First-principles data

With PBE0-D3(BJ), we obtain for the gas-phase reaction GaH2I → GaH + HI (remark: not checked against measurements; the saddle lies below the separated products) a ΔH‡ (298 K), one step of 182.1 kJ mol⁻¹ and a single-step entropy of activation, ΔS‡, at 298 K and 1 bar of 10 J/(mol K).
With r2SCAN meta-GGA, we obtain for a Ga atom (bonded to 5 O; 3.79 Å from the defect) at an O vacancy holding two H (charge +2; as one H on metal and a hydroxyl; the missing O was bonded to 4 Ga; nearest metals Ga at 1.8 Å, Ga at 2.1 Å, Ga at 2.2 Å, Ga at 2.4 Å and Ga at 3.3 Å) in amorphous Ga2O3 (a-Ga2O3) (remark: not checked against measurements; a learned potential made the glass; without the cell's charged background, about 0.2 eV higher per unit of positive charge; with the core hole its sign may differ) a Ga 1s binding energy shift without final-state effects, relative to the Ga average in the defect-free film of 0.29 eV and an initial-state Ga 1s core-level binding energy shift relative to the same atom in the defect-free structure of 0.18 eV.
With ωB97M-V//ωB97X-D3(BJ), we obtain for gaseous GaH3(OMe2) (name: (dimethyl ether)trihydridogallium) (remark: not checked against measurements; the ion is at best metastable) a VDE (fragmented anion, loosely held together) of 1.04 eV.
With r2SCAN meta-GGA, we obtain for wurtzite AlN with Sr on 4.17% of the cation sites and Ti on 4.17% of the cation sites (stress-free, one quasi-random Al44Sr2Ti2N48 cell, single domain) (remark: not checked against measurements) an elastic tensor component C11 of 361 GPa, an elastic tensor component C12 of 137 GPa, an elastic tensor component C13 of 110 GPa, an elastic tensor component C33 of 334 GPa and an elastic tensor component C44 of 109 GPa.
Calculations on AlMe2(OiPr) adsorbed on hydroxylated monoclinic ZrO2(-111), with 4.5 bridging OH per nm² (coverage 0.75 per nm², intact) with r2SCAN+rVV10 (remark: a bond of the surface opens) yield a shortest bond length between an O atom of the adsorbate and an Zr atom of the surface of 2.22 Å, a shortest bond length between an Al atom of the adsorbate and an O atom of the surface of 1.84 Å, a largest adsorption-induced change in Al-O bond length of 0.135 Å, a largest adsorption-induced change in Al-C bond length of 0.053 Å and a largest adsorption-induced change in C-O bond length of 0.037 Å.
With r2SCAN meta-GGA, we obtain for a Ga atom (bonded to 4 O; 3.50 Å from the defect) at an O vacancy holding one H (charge -1; as H on metal; the missing O was bonded to 1 Ga and 2 Zn; nearest metals Zn at 1.8 Å, Zn at 2.5 Å, Ga at 2.7 Å, Zn at 3.4 Å and Ga at 3.8 Å) in amorphous InGaZnO4 of low density (5.53 g/cm³) (remark: not checked against measurements; a learned potential made the glass; metals trap two of the electrons, and in HSE06 such forms are almost never as stable as charge +1; without the cell's charged background, about 0.2 eV higher per unit of positive charge; with the core hole its sign may differ) a Ga 1s binding energy shift without final-state effects, relative to the Ga average in the defect-free film of 0.01 eV and an initial-state Ga 1s core-level binding energy shift relative to the same atom in the defect-free structure of 0.07 eV.
Calculations on CO2* → CO* + O* on the Si-terminated Mo3Si(110) surface with rev-vdW-DF2 yield a stretched O-C bond length in the TS geometry (bond breaking) of 1.53 Å, a ν‡ (magnitude of the imaginary frequency, fixed slab) of 117 cm-1, a transition-state net Bader charge of the adsorbate of -1.27 e and a ZPE difference between transition state and initial state of -0.05 eV.
With ωB97M-V//r2SCAN+rVV10, we obtain for the reaction Si-H* + HfCp(OMe)3 → Si-OMe* + HfH(C5H5)(OMe)2 (HfCp(OMe)3 = (cyclopentadienyl)trimethoxohafnium) on 2×1-reconstructed Si(100) with both atoms of each dimer terminated by one H apiece (surface cell area 1.18 nm²) (remark: r2SCAN+rVV10 missed its lab check on barriers; the saddle covers only part of the step) an activation barrier relative to the adsorbed state of 0.70 eV and a transition-state energy relative to the separated reactants of 0.04 eV.
Calculations on rs-Al0.75Sc0.25N doped with 6.25 cat.% Zn and compensated by V_N on 2.08% of the N sites (stress-free, Al33Sc12Zn3N47 SQS supercell, one configuration) with r2SCAN+rVV10 yield an average QTAIM atomic charge of Al of 2.52 e, an average QTAIM atomic charge of Sc of 1.89 e, an average QTAIM atomic charge of Zn of 1.09 e and an average QTAIM atomic charge of N of -2.32 e.
Calculations on an O dangling bond (backed by one Si) near the interface of SiO2 on Si0.75Ge0.25(001) strained to Si (5.3 Å into the amorphous SiO2 from interface 1, total charge 0, reaction: O-H + H′2 → O-H′ + HH′) with HSE06 hybrid DFT (remark: one path at one site in one model; the reactants have a lower arrangement; this method missed its lab check) yield an initial-state energy EIS referenced to the isolated neutral passivated dangling bond and H2(g) of 0.17 eV.
With r2SCAN+rVV10, we obtain for 6-atom Pt cluster on the Mo(110) surface (no chemical reaction with the support) (remark: this method missed its lab check) an energy of the heaped or upright form less the flat-lying form of 2.49 eV.
With optB88-vdW//rev-vdW-DF2, we obtain for the reaction CuCl* + SiH3* → Cu* + SiH3Cl* on Cu(111) (remark: the same calculation in rev-vdW-DF2 missed its lab check; the saddle is only one stage's, and another may be higher; DFT didn't follow the whole path) a barrier height from the separately adsorbed reactants of 0.62 eV.